DFT results

Task: estimate the B2GP-PLYP-D3(BJ)//ωB97X-D3(BJ) result for the Br⁻ + LaBr(NH2)⁺ ion-pair channel of gas-phase LaBr2(NH2) under electron impact (remark: not checked against measurements).
Answer: thermochemical threshold at 0 K 6.91 eV

Q: What does PBE0-D3(BJ) give for gaseous MoOCl3?
A: The molecular dipole moment is 0.85 D, the HOMO level is -7.22 eV, the theoretical HOMO–LUMO separation is 2.99 eV, the zero-point energy (ZPE) is 18.0 kJ mol⁻¹ and the molar entropy in the standard state at 298 K is 374 J/(mol K).